formula & symmetry & measured & theory & result \\
\hline
NaPtAgGe2 & I-4m2 & - & DFT (PBEsol) & mass density 8.154 g/cm³; average nearest-neighbor distance 2.670 Å; cell length a 4.348 Å; c 10.15 Å; mean Na-site bond distance (CN = 16) 3.329 Å \\
Ni$_2$Ag$_2$Zn & I4/mmm & - & r2SCAN meta-GGA & mass density 9.764 g/cm³; average nearest-neighbor distance 2.540 Å; cell length a 2.812 Å; c 17.14 Å; mean Ni-site bond distance (CN = 13) 2.662 Å \\
AlCoRuNi & Pmmm & - & DFT (PBEsol) & mass density 8.523 g/cm³; average nearest-neighbor distance 2.490 Å; cell length a 3.014 Å; unit cell dimension b 3.964 Å; c 4.006 Å; mean Ru-site bond distance (CN = 12) 2.605 Å \\
CuSnSeS$_2$ & C2/m & - & r2SCAN+rVV10 & mass density 4.696 g/cm³; average nearest-neighbor distance 2.383 Å; cell length a 12.96 Å; unit cell dimension b 3.617 Å; c 9.853 Å; lattice angle β of the conventional cell 94.90 degrees \\
NaBeP & P4/nmm & - & r2SCAN meta-GGA & mass density 2.229 g/cm³; average nearest-neighbor distance 2.463 Å; cell length a 3.759 Å; c 6.643 Å; mean P-site bond distance (CN = 4) 2.260 Å \\
TaWMoRh & P4mm & - & r2SCAN meta-GGA & mass density 14.79 g/cm³; average nearest-neighbor distance 2.700 Å; cell length a 3.191 Å; c 6.217 Å; mean W-site bond distance (CN = 14) 2.921 Å \\
TiPtCuZn & I-4m2 & - & r2SCAN meta-GGA & mass density 10.94 g/cm³; average nearest-neighbor distance 2.637 Å; cell length a 4.306 Å; c 6.088 Å; mean Cu-site bond distance (CN = 12) 2.773 Å \\
Pd$_5$In & R32 & - & r2SCAN meta-GGA & mass density 11.45 g/cm³; average nearest-neighbor distance 2.782 Å; cell length a 4.836 Å; c 13.89 Å; mean In-site bond distance (CN = 12) 2.808 Å \\
Ag2La3In & P4/mmm & - & r2SCAN meta-GGA & mass density 7.169 g/cm³; average nearest-neighbor distance 3.328 Å; cell length a 3.820 Å; c 11.86 Å; mean Ag-site bond distance (CN = 8) 3.313 Å \\
Al$_4$BAs$_3$Bi$_2$ & R3m & - & r2SCAN meta-GGA & mass density 5.143 g/cm³; average nearest-neighbor distance 2.434 Å; cell length a 4.095 Å; c 50.78 Å; mean Bi-site bond distance (CN = 4) 2.661 Å \\
RbKMgO2 & I4mm & - & r2SCAN meta-GGA & mass density 2.684 g/cm³; average nearest-neighbor distance 2.208 Å; cell length a 3.975 Å; mean Mg-site bond distance (CN = 2) 1.822 Å \\
CaHe2TiF6 & Fm-3m & - & r2SCAN meta-GGA & mass density 2.482 g/cm³; average nearest-neighbor distance 2.120 Å; cell length a 8.251 Å; mean Ti-site bond distance (CN = 6) 1.871 Å \\
calcium selenate & I-4 & CaSeO4 (tetragonal, I41/a): density 3.93 g/cm³ & HSE06 hybrid DFT & mass density 1.906 g/cm³; average nearest-neighbor distance 1.730 Å; cell length a 6.071 Å; c 8.653 Å; mean Ca-site bond distance (CN = 4) 2.217 Å \\
CaMgGe & P63mc & - & DFT (PBEsol) & mass density 3.343 g/cm³; average nearest-neighbor distance 2.832 Å; cell length a 4.617 Å; c 7.372 Å; mean Ge-site bond distance (CN = 10) 3.083 Å \\
In$_3$GaN$_4$ & I-42m & - & r2SCAN meta-GGA & mass density 6.762 g/cm³; average nearest-neighbor distance 2.038 Å; cell length a 4.877 Å; c 9.707 Å; mean N-site bond distance (CN = 4) 2.112 Å \\
lithium aluminum selenide & I-42d & - & r2SCAN meta-GGA & mass density 3.435 g/cm³; average nearest-neighbor distance 2.436 Å; cell length a 5.870 Å; c 10.77 Å; mean Al-site bond distance (CN = 4) 2.395 Å \\